Simulation summary

SiGe3 [P-4m2, tetragonal], +2.4% biaxial strain parallel to (001) by Tersoff (force field) (remark: without LO-TO splitting) → ω_max(Γ) 424 1/cm
TiNi3GeSi3 [Pm, monoclinic] by PET-OMat-S (machine-learned potential) (remark: doubtful: it relaxed to a cell whose proportions differ from the given one's by over 8%; without LO-TO splitting) → ω_max(Γ) 386 1/cm